DFT results

We ran r²SCAN+rVV10 on MoO2Cl2 on clean Al(111) (adsorbed as the whole molecule, 0.91 per square nanometre) (remark: this method missed its lab check; partly dissociated, with a bond stretched by over 18%; at best metastable, as a reacted form is lower in r2SCAN+rVV10) and found that its adsorption energy, defined as E(adsorbate/surface) − E(surface) − E(free adsorbate) is -2.31 eV.

We ran r²SCAN+rVV10//rev-vdW-DF2 on (CH3)2NNH2 on Ir(111) (remark: the same calculation in rev-vdW-DF2 missed its lab check) and found that its energy of adsorption (negative = exothermic) is -2.19 eV and its energy of formation from CH4(g), NH3(g) and H2(g) is 1.56 eV.

We ran rev-vdW-DF2//r²SCAN+rVV10 on HfCl4 on am-HfO2 with a surface OH concentration of 6.7×10¹⁴ cm⁻² (adsorbed as the whole molecule, 0.84 per square nanometre) (remark: not checked against measurements; one small patch, and a learned potential made the glass) and found that its adsorption energy, defined as E(adsorbate/surface) − E(surface) − E(free adsorbate) is -2.36 eV.

We ran ωB97M-V//r²SCAN+rVV10 on TiI4 adsorbed on monolayer MoS2 (freestanding) (adsorbed as the whole molecule, 0.72 per square nanometre) (remark: not checked against measurements) and found that its adsorption energy, defined as E(adsorbate/surface) − E(surface) − E(free adsorbate) is -0.70 eV.

We ran rev-vdW-DF2//r²SCAN+rVV10 on AlHMe2 adsorbed on hydroxylated α-Al2O3(0001), with 15.3 bridging OH per nm² (adsorbed as the whole molecule, 0.73 per square nanometre) (remark: not checked against measurements; counts from the monomer, though the vapour can be largely dimers) and found that its adsorption energy, defined as E(adsorbate/surface) − E(surface) − E(free adsorbate) is -1.68 eV.

When AlH(CH3)F adspecies on the Al termination of Al3Ta(110) is calculated with rev-vdW-DF2 (remark: this method missed its lab check), the energy of adsorption (negative = exothermic) is -2.02 eV and the formation energy taking Al(s), CH4(g), HF(g) and H2(g) as the reference states is -2.30 eV.

When 4-methylamino-3-penten-2-one adsorbed on α-cristobalite SiO2(101) with 4.9 single silanols per nm² (adsorbed as the whole molecule, 0.61 per square nanometre) is calculated with rev-vdW-DF2//r²SCAN+rVV10 (remark: the same calculation in r2SCAN+rVV10 missed its lab check), the adsorption energy, defined as E(adsorbate/surface) − E(surface) − E(free adsorbate) is -1.13 eV.

When Al(CH3)2Cl on Al/Ir-terminated IrAl(110) is calculated with r²SCAN+rVV10//rev-vdW-DF2 (remark: the same calculation in rev-vdW-DF2 missed its lab check), the energy of adsorption (negative = exothermic) is -2.20 eV and the formation energy taking Al(s), CH4(g), HCl(g) and H2(g) as the reference states is -1.98 eV.

We ran rev-vdW-DF2 on cyclo-C(CHCH3)CHCHCHCH adsorbed on Mo(110) (remark: this method missed its lab check) and found that its energy of adsorption (negative = exothermic) is -3.71 eV and its formation energy (reference species: CH4(g), H2(g)) is 4.57 eV.

When F adatom on Cl-terminated Si(111) (one Cl per top-layer Si atom) (coverage of 0.87 nm⁻²) is calculated with HSE06-D3//r²SCAN+rVV10 (remark: not checked against measurements; a bond of the surface opens), the adsorption energy, defined as E(adsorbate/surface) − E(surface) − E(free adsorbate) is -2.62 eV and the E(adsorbate/surface) − E(surface) − ½E(F2) is -1.84 eV.

We ran r²SCAN+rVV10 on SiCl4/NiSi(010), clean surface, Pnma setting (b shortest) (adsorbed as the whole molecule, 0.89 per square nanometre) (remark: not checked against measurements; the thin slab distorts; the surface is metastable, as it has a lower form; at best metastable, as a reacted form is lower in r2SCAN+rVV10) and found that its adsorption energy, defined as E(adsorbate/surface) − E(surface) − E(free adsorbate) is -1.40 eV.

When AlH2(CH3CH(CH3)O) adsorbed on Al-terminated γ-TiAl(110) is calculated with RPBE//rev-vdW-DF2 (remark: the same calculation in rev-vdW-DF2 missed its lab check; some starts fell apart, so it may be short-lived), the energy of adsorption (negative = exothermic) is -1.61 eV and the formation energy taking Al(s), CH4(g), H2O(g) and H2(g) as the reference states is 1.13 eV.

When SiMe3(OMe) adsorbed on bare anatase TiO2(101) (coverage 0.86 per nm², intact) is calculated with HSE06-D3//r²SCAN+rVV10 (remark: not checked against measurements), the adsorption energy, defined as E(adsorbate/surface) − E(surface) − E(free adsorbate) is -1.22 eV.

We ran RPBE//rev-vdW-DF2 on AlF2I adsorbed on Al/Ni-terminated NiAl(110) (remark: the same calculation in rev-vdW-DF2 missed its lab check; a bond is so stretched that an adsorbate may be little more than its pieces) and found that its energy of adsorption (negative = exothermic) is -1.09 eV and its formation energy taking Al(s), HF(g), HI(g) and H2(g) as the reference states is -4.33 eV.

When adsorbed HCl on the silicon-terminated (111) surface of CoSi2 already bearing 5.4 SiCl per square nanometer (simulation cell of 1.12 nm² in the surface plane) is calculated with rev-vdW-DF2 (remark: this method missed its lab check on clean surfaces), the energy of adsorption (negative = exothermic) is -0.31 eV and the ΔE_ads relative to the clean surface (positive = weaker adsorption) is -0.09 eV.

When SiF3N(CH3)2 adspecies on the Si termination of Mo3Si(110) is calculated with optB88-vdW//rev-vdW-DF2 (remark: the same calculation in rev-vdW-DF2 missed its lab check), the energy of adsorption (negative = exothermic) is -0.68 eV and the formation energy with gas-phase CH4, NH3, SiH4, HF and H2 molecules as reference is -3.46 eV.